{"compound": "CsSrBiBr6", "space_group": "P312", "system": "+0.8% biaxial strain in the (11-20) plane", "method": "DFT-r2SCAN", "volume [Å^3/atom]": 45.5}
{"compound": "hexagonal YPd2Al3", "space_group": "No. 191", "method": "PET-OMAD-S (machine-learned potential)", "volume [Å^3/atom]": 17.2}